| Compound | Space group | Case | Functional | Result |
|---|---|---|---|---|
| Ni₂Y₃Ge₃(010) slab | Cmcm | NSP calculation | r2SCAN | work function 2.91 eV |
| Zr4Zn2O | Fd-3m | - | r2SCAN | density 7.07 g/cm³; energy above competing phases -10 meV/atom; cohesive energy 5.13 eV/atom; states at Fermi level 0.39 per eV per atom |
| Ga₂Cu₃Sr | Cmcm | - | r2SCAN | volume 17.5 Å³/atom |
| YCrO4F | C2/m | neutral Cr vacancy, Cr-rich | r2SCAN | formation energy 10.18 eV |
| GaZnAgSe₃ | Cm | - | HSE06 | theoretical least direct gap 1.14 eV |
| rubidium cyanamide (Rb₂CN₂) | C2/m | - | r2SCAN | volume 20.6 Å³/atom |
| Tl3SbO7 | Cmcm | - | HSE06 | theoretical band gap 0.30 eV |
| Ta3V7Si6 | P-62m | - | r2SCAN | volume 13.9 Å³/atom |